DFT (PBE) predicts that BaSnAsI (Pmm2) has a heat of formation of -0.7 eV per atom. r2SCAN meta-GGA predicts that vanadium niobium oxide (VNbO4) (I-4m2) has a DOS near EF (about ±0.4 eV) of 0.318 states/eV per atom, a spin polarization near the Fermi level of 84.93 % and a largest local magnetic moment (spin contribution) of 1.777 Bohr magnetons.